DFT results

DFT-r2SCAN gives triclinic CuF<sub>7</sub>Ni [P-1, No. 2] a V/N of 12.1 Å3/atom.
DFT-r2SCAN gives Nd2ZrVO6 [P21/c] (remark: 4f moments left out) a largest local moment of 2.12 Bohr magnetons, a μ_0M_s of 0.00 T and a min(E<sub>non</sub>-FM) − E<sub>FM</sub> of -8 meV per magnetic atom.
r2SCAN+rVV10 gives monoclinic AsFeSe<sub>2</sub>Ti [P2/m, No. 10] a volumetric mass density of 6.20 g/cm³, an energy relative to competing phases of 105 meV/atom, an atomization energy per atom of 4.39 eV per atom and a total DOS at the Fermi energy of 0.37 per eV per atom.
r2SCAN+U predicts that cubic Mo<sub>2</sub>O<sub>3</sub> [Ia-3, No. 206] has a bulk elastic modulus of 186 GPa.
Experimentally, ScAs (Fm-3m) has a cohesive energy of 227 kcal/mol (six-coordinate structure). DFT-r2SCAN gives rock-salt ScAs [Fm-3m] a volumetric mass density of 4.85 g/cm³, an energy relative to competing phases of -408 meV/atom, an atomization energy per atom of 5.03 eV per atom and a total DOS at the Fermi energy of 0.11 per eV per atom.
DFT-r2SCAN gives Mg2BeSi3N6 [P1] a shear elastic modulus of 132 GPa and a Young's modulus E of 325 GPa.
DFT-PBEsol predicts that rhombohedral Al<sub>4</sub>CoFe<sub>2</sub>Rh [R-3m, No. 166] has a shear elastic modulus of 122 GPa and a Young's modulus E of 303 GPa.
B3LYP predicts that tetragonal MgN<sub>4</sub>Ta<sub>2</sub> [I-42d, No. 122] has a magnetic moment of 0.00 μB per atom.
DFT-r2SCAN gives triclinic C<sub>2</sub>Cr<sub>3</sub>LiO<sub>12</sub>Y<sub>2</sub> [P-1, No. 2] a ΔE<sub>f</sub> of -2.54 eV per atom.
DFT-r2SCAN predicts that tetragonal BaMnO<sub>2</sub> [I-42d, No. 122] has a ΔE<sub>f</sub> of -2.31 eV per atom.
DFT-HSE06 gives monoclinic BiGaO<sub>3</sub> [C2/c, No. 15] a theoretical E<sub>g</sub> of 3.80 eV.
r2SCAN+U predicts that Ca2W2O7 [I41/a] has a ΔE<sub>f</sub> of -2.67 eV per atom.